Calculated properties

Calculations on iridium solute on a cobalt site at an edge ⟨a⟩ dislocation on the basal plane of Co (P63/mmc) (Burgers vector 1/3⟨11-20⟩, line along ⟨1-100⟩, glide plane (0001), one defect per 8.7 Å of line) with RPBE yield a distance from Ir to its nearest atom (at the core) of 2.54 Å, a Löwdin charge of Ir (at the core) of -0.17 e, a Hirshfeld moment of Ir (at the core) of 0.51 μB, a distance of its best site from the core's centre of 5.4 Å and an excess Voronoi volume of its best site in the clean core of 4.3 %. With DFT-r2SCAN, we obtain for a single interstitial Ir atom in a-Al2SiO5 (charge +1, mean over cells' lowest sites) (remark: this method missed its lab check; a learned potential made the glass) a distance from Ir to its nearest atom of 2.06 Å.